{"formula": "2-atom Pt cluster on H-passivated Si(111) with one H per surface Si atom", "case": "putative ground state, reactive adsorption included", "xc": "HSE06+D3(BJ)//r²SCAN+rVV10", "remark": "the same calculation in r2SCAN+rVV10 missed its lab check; it reacts with the surface, and a lower structure may well be missing", "binding energy per atom against isolated adatoms (positive if bound) [eV]": 0.14}
{"formula": "Ru_2 on α-cristobalite SiO2(101) with 4.9 Cl/nm²", "case": "most favorable adsorption geometry found, cluster unreacted with the surface", "xc": "HSE06+D3(BJ)//r²SCAN+rVV10", "remark": "the same calculation in r2SCAN+rVV10 missed its lab check; may include a change of the surface itself; rests on an intact structure that is metastable against reacting with the surface; the flat form may be barely stable, or a saddle; its magnetic state differs between methods", "binding energy per atom against isolated adatoms (positive if bound) [eV]": 0.62, "energy to detach one atom as an isolated adatom [eV]": 1.24}